Computed values

When a V_{Te} (q = 0) center in Sc5GaTe4 (scandium gallium telluride) in I4/m, tetragonal (supercell of 30 atoms) is calculated with DFT (PBEsol), the DOS near E_F (about ±0.4 eV) is 0.538 states/eV per atom.
When a sheet of Bi4Sb2Se4Te5 in Cm (2 layers) is calculated with HSE06+D3, the calculated E_gap is 0.9 eV.
When Al6GaIn3As6Sb4 in C2, monoclinic is calculated with HSE06 hybrid DFT, the calculated E_gap is 1.4 eV.
When the intermetallic Mn2Ga5 (100) surface in P4/mbm, tetragonal (8.7 Å slab) is calculated with r2SCAN meta-GGA, the DOS near E_F (about ±0.2 eV) is 0.426 states/eV per atom, the spin polarization near the Fermi level is -16.37 % and the largest atomic spin magnetic moment is 3.780 μ_B.
We ran HSE06 hybrid DFT on the rock-salt YS (001) surface (13.6 Å slab) (remark: doubtful) and found that its WF is 2.3 eV.
We ran r²SCAN+D3(BJ) on a Br_{Te} center (site 3 of 3) in ZrTe3 (zirconium telluride) in P21/m, monoclinic (sublattice concentration 1/24) and found that its lattice parameter a is 5.906 Å, its unit cell dimension b is 3.930 Å, its lattice parameter c is 10.19 Å, its mean dopant-site bond length (CN = 4) is 3.083 Å and its volumetric strain based on volume per atom is 0.084 %.
We ran HSE06 hybrid DFT on the (11-20) surface of AuAg4In in P3m1 (8.9 Å film) (remark: doubtful: it includes the strain energy of another functional's geometry) and found that its E_surf is 0.7 J m⁻².
We ran DFT (PBEsol) on the (10-11) facet of Ba2N (barium nitride) in R-3m, rhombohedral (16.8 Å slab) and found that its DOS near E_F (about ±0.2 eV) is 0.624 states/eV per atom.